## ZnIn2 (I4/mcm), (101) surface, 4.3 Å film
DFT (PBE) results
mean distance to the nearest neighbour: 2.830 Å
distance between the film's outermost nuclei: 3.237 Å
shortest distance between two atoms: 2.671 Å

## Na2MgCl4 (Pbam), (100) surface, 6.9 Å film
DFT (PBEsol) results
mean distance to the nearest neighbour: 2.527 Å
distance between the film's outermost nuclei: 6.218 Å
shortest distance between two atoms: 2.391 Å

## ε-Cu3Sn (Pmmn), (100) facet, film 4.3 angstroms in thickness
DFT (PBEsol) results
mean distance to the nearest neighbour: 2.584 Å
distance between the film's outermost nuclei: 2.640 Å
shortest distance between two atoms: 2.521 Å

## alpha-Ta2C (P-3m1), (10-10) surface, 13.4 Å film
DFT (PBEsol) results
mean distance to the nearest neighbour: 2.149 Å
distance between the film's outermost nuclei: 12.06 Å
shortest distance between two atoms: 2.088 Å

## monoclinic WGeSi (C2/m), (001) facet, film 6.1 angstroms in thickness
DFT (PBE) results
mean distance to the nearest neighbour: 2.617 Å
distance between the film's outermost nuclei: 4.949 Å
shortest distance between two atoms: 2.597 Å

## indium phosphide, (110) facet, film 16.8 angstroms in thickness
DFT (PBE) results
mean distance to the nearest neighbour: 2.563 Å
distance between the film's outermost nuclei: 15.21 Å
shortest distance between two atoms: 2.539 Å

## hexagonal RhCo (P-6m2), (11-20) facet, film 8.0 angstroms in thickness
DFT (PBE) results
mean distance to the nearest neighbour: 2.491 Å
distance between the film's outermost nuclei: 6.677 Å
shortest distance between two atoms: 2.422 Å

## monoclinic Sb2SeTe2 (Cm), (010) facet, film 4.2 angstroms in thickness
DFT (PBE) results
mean distance to the nearest neighbour: 2.705 Å
distance between the film's outermost nuclei: 4.709 Å
shortest distance between two atoms: 2.579 Å

## FeB-type hafnium monosilicide, (100) facet, film 10.2 angstroms in thickness
DFT-LDA results
mean distance to the nearest neighbour: 2.523 Å
distance between the film's outermost nuclei: 8.567 Å
shortest distance between two atoms: 2.404 Å

## trigonal tellurium (P3121), (0001) facet, film 13.9 angstroms in thickness
DFT (PBE) results
remark: doubtful
mean distance to the nearest neighbour: 2.820 Å
shortest distance between two atoms: 2.742 Å

## 4H-silver (P63/mmc), (0001) facet, film 11.7 angstroms in thickness
DFT (PBEsol) results
mean distance to the nearest neighbour: 2.854 Å
distance between the film's outermost nuclei: 9.292 Å
shortest distance between two atoms: 2.853 Å

## trigonal Hf3S3Te2Se (P31m), atomically thin sheet, number of layers: 2
PBE+D3(BJ) results
mean distance to the nearest neighbour: 2.626 Å
height between the outermost atoms: 9.466 Å
mean spacing of the layers: 6.210 Å

## monoclinic Bi3SbTe6 (Cm), atomically thin sheet, number of layers: 2
PBE+D3(BJ) results
mean distance to the nearest neighbour: 3.061 Å
height between the outermost atoms: 17.68 Å
mean spacing of the layers: 10.14 Å

## beta-lanthanum, (001) facet, film 5.1 angstroms in thickness
DFT (PBEsol) results
mean distance to the nearest neighbour: 3.548 Å
distance between the film's outermost nuclei: 2.443 Å
shortest distance between two atoms: 3.548 Å

## ordered Ta0.5Nb0.5N, (010)-oriented film, film thickness ~12 Å, plane indexed on the ordered lattice, P replacing the outermost N atoms
DFT (PBE) results
mean distance to the nearest neighbour: 2.083 Å
height between the outermost atoms: 11.42 Å
distance from a replaced site to the nearest atom of the rest of the film: 2.417 Å

## W2GeSi3 (Amm2), (010) surface, 6.9 Å film
DFT (PBEsol) results
mean distance to the nearest neighbour: 2.533 Å
distance between the film's outermost nuclei: 5.058 Å
shortest distance between two atoms: 2.467 Å

## hexagonal ordered InSe0.5S0.5 (P63mc), atomically thin sheet, number of layers: 2
PBE+D3(BJ) results
mean distance to the nearest neighbour: 2.593 Å
height between the outermost atoms: 13.53 Å
mean spacing of the layers: 8.252 Å

## TiSnS4 (Imma), (110) surface, 5.1 Å film
DFT (PBE) results
mean distance to the nearest neighbour: 2.366 Å
distance between the film's outermost nuclei: 3.385 Å
shortest distance between two atoms: 2.269 Å

## KLaTi2O6 (I-42m), (100) surface, 10.9 Å film
DFT (PBEsol) results
mean distance to the nearest neighbour: 1.991 Å
distance between the film's outermost nuclei: 10.26 Å
shortest distance between two atoms: 1.769 Å

## rhombohedral CuYOS (R3m), (11-20) facet, film 7.6 angstroms in thickness
DFT (PBEsol) results
mean distance to the nearest neighbour: 2.138 Å
distance between the film's outermost nuclei: 6.594 Å
shortest distance between two atoms: 2.031 Å

## monoclinic AgAl3 (P2/c), (110) facet, film 14.3 angstroms in thickness
DFT (PBE) results
mean distance to the nearest neighbour: 2.774 Å
distance between the film's outermost nuclei: 13.49 Å
shortest distance between two atoms: 2.659 Å

## monoclinic ordered W0.5Mo0.5S1.5Se0.5 (Cm), atomically thin sheet, number of layers: 3
PBE+D3(BJ) results
mean distance to the nearest neighbour: 2.422 Å
height between the outermost atoms: 15.62 Å
mean spacing of the layers: 6.162 Å

## rutile-type calcium bromide, (001) facet, film 4.4 angstroms in thickness
r2SCAN meta-GGA results
mean distance to the nearest neighbour: 2.788 Å
distance between the film's outermost nuclei: 2.811 Å
shortest distance between two atoms: 2.788 Å

## Rh2O3(II)-type aluminum oxide, (100) facet, film 3.5 angstroms in thickness
DFT (PBE) results
mean distance to the nearest neighbour: 1.829 Å
distance between the film's outermost nuclei: 2.233 Å
shortest distance between two atoms: 1.817 Å

## D019 yttrium trialuminide (P63/mmc), (0001) facet, film 6.8 angstroms in thickness
DFT (PBEsol) results
mean distance to the nearest neighbour: 2.818 Å
distance between the film's outermost nuclei: 4.614 Å
shortest distance between two atoms: 2.683 Å

## tetragonal ordered Sc0.5Al0.5N (P4/mmm), (110) facet, film 8.6 angstroms in thickness
DFT (PBEsol) results
mean distance to the nearest neighbour: 2.067 Å
distance between the film's outermost nuclei: 6.551 Å
shortest distance between two atoms: 1.974 Å

## Mo3TeSe5, sheet
DFT (PBEsol) results
mean distance to the nearest neighbour: 2.537 Å
height between the outermost atoms: 3.539 Å
lattice constant a: 5.716 Å
mean distance from Te to its 3 nearest neighbours: 2.692 Å
mean distance from Se to its 3 nearest neighbours: 2.518 Å

## ZrTi4N5 (I4/m), (001) surface, 6.4 Å film
DFT (PBEsol) results
mean distance to the nearest neighbour: 2.049 Å
distance between the film's outermost nuclei: 4.506 Å
shortest distance between two atoms: 1.988 Å

## MnP-type IrSi (Pnma), (100) surface, 5.5 Å film
DFT (PBEsol) results
mean distance to the nearest neighbour: 2.357 Å
distance between the film's outermost nuclei: 4.631 Å
shortest distance between two atoms: 2.349 Å

## MgMnMo2N4 (P-3m1), (11-20) surface, 7.1 Å film
DFT (PBEsol) results
mean distance to the nearest neighbour: 2.018 Å
distance between the film's outermost nuclei: 5.786 Å
shortest distance between two atoms: 1.921 Å

## β-TaNO (P21/c), (010) facet, film 5.1 angstroms in thickness
DFT (PBE) results
mean distance to the nearest neighbour: 1.933 Å
distance between the film's outermost nuclei: 3.966 Å
shortest distance between two atoms: 1.885 Å

## hexagonal boron phosphide (P63/mmc), atomically thin sheet, number of layers: 2
rev-vdW-DF2 results
mean distance to the nearest neighbour: 1.853 Å
height between the outermost atoms: 3.582 Å
mean spacing of the layers: 3.580 Å